With MACE-MPA-0 (machine-learned potential), we obtain for the (10-10) facet of layered hexagonal AlN (t_film = 11.5 Å) a γ_surf of 1.71 J/m^2.
Experimentally, the (110) surface of GaAs (F-43m) has a surface energy of 0.87 J/m² ((110) face, fracture energy, fracture experiments). Calculations on the (110) surface of zinc-blende GaAs (F-43m) (4.0 Å film) with PET-MAD-S 1.6+D3(BJ) (machine-learned potential) yield a γ_surf of 0.68 J/m^2.
With GGA-PBE, we obtain for the (0 1 0) facet of GaAlIn3N2As3 (Cm, monoclinic) (t_film = 5.8 Å) a γ_surf of 0.52 J/m^2.
With PET-MAD-S 1.6 (machine-learned potential), we obtain for the (0 1 0) facet of HgCd2MgSe4 (Cm, monoclinic) (t_film = 10.7 Å) a γ_surf of 0.37 J/m^2.
When the (110) surface of InP (F-43m) is measured, the surface energy is 0.86 J/m² ((110) face, fracture surface energy). With SevenNet-0+D3(BJ) (machine-learned potential), we obtain for the (1 1 0) facet of InP (t_film = 4.2 Å) a γ_surf of 0.69 J/m^2.
Calculations on the (11-20) facet of Ga2NAs (P3m1, trigonal) (t_film = 7.3 Å) with rSCAN (remark: doubtful: it includes the strain energy of another functional's geometry) yield a γ_surf of 0.17 J/m^2.
With GGA-PBE, we obtain for the (0 1 0) facet of Ge2STe (Cm, monoclinic) (t_film = 8.1 Å) a γ_surf of 0.19 J/m^2.
Calculations on the (0 0 1) facet of frohbergite (FeTe2) (t_film = 7.7 Å) with SevenNet-0 (machine-learned potential) yield a γ_surf of 0.86 J/m^2.
With PET-OMat-S (machine-learned potential), we obtain for the (11-20) surface of Cd2Hg2SeTe3 (P3m1) (4.5 Å film) a γ_surf of 0.10 J/m^2.
Calculations on the (1 1 0) facet of CuPtHf2 (P4/mmm, tetragonal) (t_film = 7.0 Å) with GGA-PBE yield a γ_surf of 1.64 J/m^2.
Calculations on the (10-10) facet of hexagonal Laves phase Os2Zr (t_film = 9.0 Å) with GGA-PBEsol yield a γ_surf of 3.03 J/m^2.
Calculations on the (110) surface of xenotime YPO4 (I41/amd) (4.9 Å film) with r²SCAN yield a γ_surf of 1.05 J/m^2.